Ba at a substitutional site (Ba_Si) in diamond cubic silicon [Fd-3m] (charge state +1, 1 unpaired electron, off-center Ba) was studied in HSE (remark: from a small supercell, whose images affect the defect strongly; rough, as an atom is too loosely held to be harmonic), where its Ba–Si bond-stretching force constant (closest Si atom among the neighbours of Ba and of its original site) equals 4.2 eV/Å², its Ba–Si stretching force constant for the 2nd nearest Si atom among the neighbors of Ba and of its initial site equals 3.7 eV/Å², its Ba–Si stretching force constant for the 3rd nearest Si among the neighbors of Ba and of its initial site equals 3.7 eV/Å², its Ba–Si stretching force constant for the 4th nearest Si among the neighbors of Ba and of its initial site equals 3.2 eV/Å² and its radial force constant for the 5th to 6th shortest Ba–Si contacts (counting Si atoms neighbouring Ba or its unrelaxed site) equals 2.0 eV/Å².
The reaction Si-O + HCl → Si-Cl + H-O of one molecule with one Si-O bond in a-SiOₓ (x = 1.5, Si44O66 model) (minimum encountered when sampling such bonds) was studied in r2SCAN+rVV10 (remark: this method missed its lab check on reaction energies; the glass is a bond-switching model), where its net reaction energy E_rxn (reference: molecule in vacuum and empty glass matrix, negative values favorable) equals -0.25 eV.
A H substitutional on As (H_As) in zinc-blende indium arsenide (uncharged, H shifted off its lattice site, akin to an interstitial next to a vacancy, 1E20 defects per cm³) was studied in PBEsol (partly with r2SCAN force constants) + T-matrix and Boltzmann transport (remark: the same calculation in r2SCAN missed its lab check; from a small supercell, whose images affect the defect strongly; the host's gap nearly or wholly closes in this functional; rough, as a distortion around the defect is nearly unstable), where its loss of lattice thermal conductivity (LTC) at room temperature equals 59 % and its 300 K thermal resistivity rise due to defects equals 70 m K/kW.
the decomposition of adsorbed Co(CO)3(NO) to adsorbed Co(CO)3 and NO over Al/Co-terminated CoAl(110) with 17.6 preadsorbed cobalt atoms per square nanometer (supercell area of 0.91 nm²) was studied in r2SCAN+rVV10//rev-vdW-DF2 (remark: the same calculation in rev-vdW-DF2 missed its lab check on clean surfaces' barriers; the energy of spin polarization is rev-vdW-DF2's; no saddle was found on the path; the slab's lower magnetic state isn't used), where its barrier along the proposed path, relative to the gas-phase reactant equals -4.73 eV.
Within r²SCAN, an O atom (bonded to 2 In and 2 Zn; 3.59 Å from the defect) at interstitial H (charge -1; as a hydroxyl; nearest metals Zn at 2.5 Å, Zn at 2.5 Å, Zn at 2.6 Å, Zn at 2.7 Å and In at 2.9 Å) in a-In-Zn-O (cation ratio In:Zn = 1:5) (remark: not checked against measurements; a learned potential made the glass; it may ionize in a larger cell; metals trap two of the electrons, and in HSE06 such forms are almost never as stable as charge +1; includes a lasting rearrangement of the glass; without the cell's charged background, about 0.2 eV higher per unit of positive charge; with the core hole its sign may differ) is found to have an initial-state O 1s core-level binding energy shift relative to the O average in the defect-free film of 0.57 eV and an initial-state chemical shift of the O 1s XPS binding energy from the same atom's defect-free value of -0.08 eV.
The reaction O-SiH2(NHtBu)* + N2O → O-SiH(NHtBu)(OH)* + N2 (oxidant's insertion; following O-H* + SiH2(NHtBu)2 → O-SiH2(NHtBu)* + tBuNH2; the grafted Si is bonded to one O of the surface) on α-cristobalite SiO2(101) with 4.9 single silanols per nm² (1.63 nm² cell) was studied in transition-state theory on HSE06-D3(BJ)//r2SCAN+rVV10 (remark: not checked against measurements; a lower path may exist), where its base-10 logarithm of the forward reaction rate (s⁻¹ per vacant site) for the gaseous reactant at 1 Torr and 100 °C equals -22.6, its base-10 logarithm of the forward reaction rate (s⁻¹ per vacant site) for the gaseous reactant at 1 Torr and 200 °C equals -17.1, its base-10 logarithm of the forward reaction rate (s⁻¹ per vacant site) for the gaseous reactant at 1 Torr and 300 °C equals -13.5, its base-10 logarithm of the forward reaction rate (s⁻¹ per vacant site) for the gaseous reactant at 1 Torr and 400 °C equals -10.9, its decadic logarithm of the unimolecular rate constant (s⁻¹) for reaction of the adsorbed complex at 100 °C equals -15.6 and its decadic logarithm of the unimolecular rate constant (s⁻¹) for reaction of the adsorbed complex at 200 °C equals -9.5.
Within r2SCAN on HSE06 geometries, a S substitutional on O neighboring a Si substitutional on Hf (S_O–Si_Hf) in monoclinic hafnia (charge +1, spin 1/2, on the O site with 4 Hf at a mean 2.20 Å, about C1 symmetry, nucleus: Si with 4 O at 1.66 to 1.83 Å and 1 S at 2.18 Å, part of the defect, 2.18 Å from the atom with the most spin) (remark: this charge is never the stable one) is found to have a Voronoi spin population of the atom of -0.006 electrons.
Within PBEsol ΔSCF on r2SCAN+rVV10 geometries, a surface Mo atom (bonded to 10 Mo, and to C of the adsorbate; level with the adsorbate-free surface's top heavy atom; one of 3 alike) beside reacted ZnMe2 (split into CH3Zn (on Mo) and CH3 (on Mo)) on clean (110) surface of molybdenum (at a coverage of 0.89/nm²) (remark: its lab check passed, but had no case like this; other products may be lower) is found to have an E_B(Mo 3d5/2) (E_F = 0, calibrated to one experimental line) of 227.75 eV and a Mo 3d5/2 chemical shift referenced to the substrate's own Mo 3d5/2 line of -0.15 eV.
a single Ru adatom on two layers of pseudomorphic Ag on Ru(0001) was studied in r2SCAN+rVV10 (remark: not checked against measurements; the adatom is only metastable, as it can enter the surface; the adatom is metastable, as it's lower once it enters or rearranges the surface; a lower route may have been missed; the added element's arrangement is assumed), where its exchange diffusion barrier with a surface atom equals 0.626 eV.
interstitial La in amorphous Al3O3N (net charge +1, mean of per-cell minimum-energy sites) was studied in r²SCAN (remark: a learned potential made the glass), where its Bader partial charge of lanthanum equals 1.90 e and its total magnetization equals 0.0 μB.
Within r²SCAN, a Zn atom (bonded to 4 O; 2.93 Å from the defect) at an O vacancy holding two H (charge 0; as two H on metals; the missing O was bonded to 3 Ga; nearest metals Ga at 1.8 Å, Ga at 2.1 Å, Ga at 2.2 Å, Ga at 3.1 Å and Zn at 3.4 Å) in a-Ga-Zn-O (cation ratio Ga:Zn = 5:1) (remark: such values missed their lab check; a learned potential made the glass) is found to have a C_Q(⁶⁷Zn) of -17.3 MHz and an EFG tensor asymmetry of 0.72.
gaseous Ge(hmds)2 (name: bis(bis(trimethylsilyl)amido)germanium) was studied in binary-encounter-Bethe (BEB) theory on G0W0 levels//ωB97X-D3(BJ) (remark: not checked against measurements), where its Maxwellian electron-impact ionization rate coefficient at T_e = 2 eV equals 1.7e-15 m³/s, its Maxwellian electron-impact ionization rate coefficient at T_e = 3 eV equals 1.4e-14 m³/s, its Maxwellian electron-impact ionization rate coefficient at T_e = 5 eV equals 8.7e-14 m³/s and its Maxwellian electron-impact ionization rate coefficient at T_e = 10 eV equals 4.5e-13 m³/s.
A Zn atom (with a share of the trapped electrons; neighbours O at 1.95, 1.99 and 2.05 Å; nearest metal In at 2.54 Å; 4.71 Å from the defect) at interstitial H (charge -1; as a hydroxyl; nearest metals Zn at 2.3 Å, In at 2.6 Å, Ga at 2.8 Å, In at 2.9 Å and Zn at 3.0 Å) in amorphous In-Ga-Zn oxide (In:Ga:Zn = 5:1:3) was studied in r²SCAN (remark: a learned potential made the glass; it may ionize in a larger cell; metals trap two of the electrons, and in HSE06 such forms are almost never as stable as charge +1), where its gain ΔN_s in sphere-integrated s-state occupation, referenced to the same atom in the defect-free system equals 0.07.
Within r2SCAN+rVV10, the removal of one surface atom as Pd(g) on initially bare Pd(111), after adsorbing 11.4 Br per nm² (0.79 nm² cell) (remark: not checked against measurements; a rebuilt layer, which a real surface needn't reach; an upper bound; its electronic state is in doubt; r2SCAN+rVV10's magnetism here may be an artefact) is found to have an E_removal (easiest site found, any ligands from the surface) of 4.63 eV.
Within rev-vdW-DF2, an ordered monolayer of the alkene C8H8 (C-H* + R-CH=CH2 → C-CH2CH2R*, R = phenyl) on diamond(111) with complete H termination of the top C atoms, one H each (Γ = 4.56 molecules nm⁻², 2/cell) is found to have an average number of bonds to the surface of 1 per molecule and a mean bond length from the molecule's C to the surface's C of 1.59 Å.
Within HISS, an Au substitutional on Hf (Au_Hf) in ordered Hf0.5Zr0.5O2 [Pc] (net magnetization 1 μB (q = -2), 0 μB (q = -3)) (remark: it has rearranged away from the named sites; one vibration describes it poorly; the host also self-traps holes; such barriers missed their lab check, and real ones can be far lower) is found to have a classical hole trapping barrier from configuration-coordinate potential energy curves, defect charge -3 before capture of 2.39 eV and an activation barrier for capture of a hole at charge -3, Marcus model of 0.79 eV.